DFT results

Formula	Functional	Remark	Result
amorphous As22Sb21Te57	r2SCAN+rVV10	a learned potential made the glass	mass per unit volume 5.684 g/cm³; elastic modulus 21.1 GPa; average atomic coordination 2.60; mean bond distance 2.785 Å; per-atom formation energy 0.0588 eV atom⁻¹
amorphous Al38La38Si24 oxide	r²SCAN	a learned potential made the glass	ΔE_form -3.321 eV atom⁻¹
non-crystalline Te50Sb27Ga17Ge6	r2SCAN with HSE06's shift	a learned potential made the glass	refractive index at 1550 nm 4.456
non-crystalline C0.63H0.37 (ρ = 1.872 g/cm³)	r2SCAN+rVV10	a learned potential made the glass	elastic modulus 139 GPa; average atomic coordination 3.30; mean bond distance 1.451 Å; per-atom formation energy 0.179 eV atom⁻¹; hydrostatic pressure P 5.1 GPa
amorphous Al59Hf33Ta8 oxide	r2SCAN+rVV10	a learned potential made the glass	mass per unit volume 6.175 g/cm³; elastic modulus 144 GPa; average cation CN 5.38; mean bond distance 1.952 Å; per-atom formation energy -3.38 eV atom⁻¹
non-crystalline SnO2-Ga2O3-WO3-HfO2 (15.1 mol% WO3, 9.7 mol% HfO2 and 7.5 mol% Ga2O3, balance SnO2)	r2SCAN with HSE06's shift	a learned potential made the glass	computed optical band gap (Tauc) 3.46 eV; refractive index at 633 nm 2.047
non-crystalline SiO2-B2O3 (26.6 mol% B2O3, balance SiO2)	r²SCAN	a learned potential made the glass	low-frequency dielectric constant 3.72
non-crystalline Sb47Te30Ge23	r2SCAN+rVV10	a learned potential made the glass	mass per unit volume 5.830 g/cm³; elastic modulus 30.3 GPa; average atomic coordination 3.06; mean bond distance 2.783 Å; per-atom formation energy 0.0877 eV atom⁻¹
amorphous Hf41Zr35Si24 oxide	r²SCAN	a learned potential made the glass	low-frequency dielectric constant 15.5
non-crystalline Nb2O5-HfO2-Al2O3 (32.4 mol% Nb2O5 and 5.5 mol% Al2O3, balance HfO2)	r2SCAN with HSE06's shift	a learned potential made the glass	computed optical band gap (Tauc) 4.21 eV; refractive index at 633 nm 2.153
non-crystalline Hf0.64Y0.36O1.37N0.3	r2SCAN+rVV10	a learned potential made the glass	mass per unit volume 8.044 g/cm³; elastic modulus 143 GPa; average cation CN 6.13; mean bond distance 2.187 Å; per-atom formation energy -3.39 eV atom⁻¹
non-crystalline Ga0.89In0.11O1.5	r2SCAN+rVV10	a learned potential made the glass	mass per unit volume 5.520 g/cm³; elastic modulus 123 GPa; average cation CN 4.75; mean bond distance 1.930 Å; per-atom formation energy -1.98 eV atom⁻¹